Calculated properties

| Formula | Space group | System | Functional | Remark | Result |
|---|---|---|---|---|---|
| Y2CdS4 thiospinel | - | - | GLLB-SC | - | directionally averaged hole effective mass (harmonic mean) 0.635 m_e |
| GaAl3N4 | P3m1 | +3% biaxial strain in the (0001) plane, other dimensions held | mBJ | - | directionally averaged hole effective mass (harmonic mean) 0.739 m_e |
| InGaSe2 | R3m | - | LDA | doubtful: the gap is so narrow that the bands may be inverted | directionally averaged hole effective mass (harmonic mean) 0.087 m_e |
| HfZrS4 | P2/m | (100) in-plane biaxial strain of -2% | r2SCAN+rVV10 | - | directionally averaged hole effective mass (harmonic mean) 0.645 m_e |
| Ga4TeSeS2 | R3m | - | PBE+D4 | - | directionally averaged hole effective mass (harmonic mean) 0.257 m_e |
| InGa2Al2Sb5 | Imm2 | - | SCAN | - | directionally averaged hole effective mass (harmonic mean) 0.078 m_e |
| In4Ga4S3Se5 | P3m1 | applied [1-100]–[0001] shear of +4.5% | RPBE+D3 | doubtful | directionally averaged hole effective mass (harmonic mean) 0.279 m_e |
| In2SeS | P-6m2 | - | PBE+D3(BJ) | - | directionally averaged hole effective mass (harmonic mean) 0.155 m_e; Hill-averaged shear modulus GH 15.59 GPa; Hill-averaged Young's modulus 39.62 GPa; elastic stiffness c11 68.47 GPa; elastic stiffness c12 23.79 GPa |